Calculations on CdPb3 (Pm-3m) with r2SCAN yield a formation energy from the elements of 0.05 eV per atom. Calculations on nitrate of potash (KNO3) (R3m) with r2SCAN yield a formation energy from the elements of -1.06 eV per atom. Experimentally, KNO3 (rhomb) has a formation enthalpy of -494.5 kJ/mol (298 K).